Computed values

La4As3Se (space group P2/c, monoclinic), neutral Se vacancy defect, supercell size: 32 atoms, reference: pure elements by SOGGA (remark: doubtful: it includes the strain energy of another functional's geometry) → formation energy 4.75 eV
ordered CdS0.875Se0.125 (space group R3m, rhombohedral), neutral native Cd interstitial, supercell size: 48 atoms, reference: pure elements by PET-OMat-S (machine-learned potential) → formation energy 2.07 eV
Nb4AlC2As (space group P-6m2), neutral Al interstitial, 32-atom cell, from the pure elements by HSE (remark: doubtful: it includes the strain energy of another functional's geometry) → formation energy 1.06 eV
Nb14WFe (space group P4/mmm, tetragonal), neutral Nb vacancy defect (site 1 of 5), supercell size: 32 atoms, reference: pure elements by r²SCAN → formation energy 3.01 eV
Sr3HfNb2O9 (space group P4/mmm, tetragonal), neutral Sr vacancy defect (site 2 of 2), supercell size: 30 atoms, reference: pure elements by PET-OMAD-S (machine-learned potential) → formation energy 2.48 eV
MgZn5S3Te3 (space group P3m1), neutral Zn vacancy (site 1 of 5), 36-atom cell, from the pure elements by GGA-PBEsol → formation energy 2.12 eV
Ba2Mg17 (space group R-3m, rhombohedral), neutral Ba vacancy defect, in the barium-rich limit, using a cell of 38 atoms by vdW-DF-cx (remark: doubtful: it includes the strain energy of another functional's geometry) → formation energy 3.24 eV
InGa3TeSe3 (space group P1, triclinic), neutral Se-on-Te antisite defect (site 1 of 2), supercell size: 32 atoms, reference: pure elements by rVV10 → formation energy -0.43 eV
Mg2Ge3O8 (space group P6_3mc, hexagonal), neutral O vacancy defect (next to 3 Ge and 1 Mg), supercell size: 26 atoms, reference: pure elements by HSE (remark: doubtful: it includes the strain energy of another functional's geometry) → formation energy 5.68 eV
Y10In3Te3 (space group P-62m), neutral Te-on-Y antisite (next to 3 In, 2 Te and 10 Y), 32-atom cell, from the pure elements by r2SCAN+D3(BJ)-ATM → formation energy 0.86 eV
Fe4RhPt (space group F-43m, cubic), neutral O interstitial, supercell size: 24 atoms, reference: pure elements by GGA-PBEsol → formation energy 0.94 eV
MnFe6Ge (space group P-6m2), neutral Ge-on-Fe antisite (site 2 of 2), 24-atom cell, from the pure elements by HSE (remark: doubtful: it includes the strain energy of another functional's geometry) → formation energy 0.00 eV
LaNi2GeN (space group C2/c, monoclinic), neutral Ge vacancy defect, supercell size: 30 atoms, reference: pure elements by PET-OMat-S (machine-learned potential) → formation energy 2.53 eV
La2PbSnO6 (space group R3), neutral La vacancy (site 2 of 2), 40-atom cell, from the pure elements by LDA (remark: doubtful: it includes the strain energy of another functional's geometry) → formation energy 9.65 eV
TlGe3SbTe5 (space group Cm), neutral Tl interstitial, 30-atom cell, from the pure elements by PET-OMat-S (machine-learned potential) → formation energy 0.75 eV
Hg2Zn4S3Se3 (space group P1), neutral Zn vacancy (site 1 of 4), 24-atom cell, from the pure elements by GGA-PBEsol (remark: doubtful) → formation energy 3.26 eV
Pd3Ni3Ge2Si (space group P31m), neutral N interstitial, 27-atom cell, from the pure elements by r²SCAN → formation energy 3.41 eV
InGa5Se5S (space group Cm, monoclinic), neutral native Se interstitial, supercell size: 36 atoms, reference: pure elements by HSE06+D3(BJ) (remark: doubtful: it includes the strain energy of another functional's geometry) → formation energy 1.99 eV
Ru2O5 (space group C2/m, monoclinic), neutral O vacancy defect (site 2 of 3), in the oxygen-rich limit, using a cell of 28 atoms by HSE (remark: doubtful: it includes the strain energy of another functional's geometry) → formation energy 2.73 eV
Nb3Ni5Sb5 (space group C2, monoclinic), neutral Ni-on-Nb antisite defect (site 2 of 2), supercell size: 26 atoms, reference: pure elements by rev-vdW-DF2 (remark: doubtful: it includes the strain energy of another functional's geometry) → formation energy 2.14 eV
YGa4Al (space group Pmma), neutral Ga vacancy (next to 4 Al, 6 Ga and 2 Y), 48-atom cell, from the pure elements by PET-OMAD-S (machine-learned potential) (remark: doubtful: the cell, or its vacuum, may be too small for this result) → formation energy 0.04 eV
Mo2CoAl9 (space group P1, triclinic), neutral Al vacancy defect (site 2 of 5), supercell size: 36 atoms, reference: pure elements by LDA (remark: doubtful: it includes the strain energy of another functional's geometry) → formation energy 2.02 eV
Ca4PAsBr2 (space group P2/m, monoclinic), neutral Br-on-P antisite defect, supercell size: 32 atoms, reference: pure elements by r²SCAN → formation energy 1.05 eV
CsMg2Cd2As3 (space group P4mm), neutral Cs vacancy, 32-atom cell, from the pure elements by MACE-MPA-0 (machine-learned potential) → formation energy 1.71 eV